| Formula | Space group | Method | Median energy of the optical transitions [eV] |
|---|---|---|---|
| tetragonal Bi2BrI3La2O4 | No. 107 | GW (G0W0@r2SCAN) | 7.345 |
| cubic IrNaSnTi | No. 216 | r2SCAN meta-GGA | 3.005 |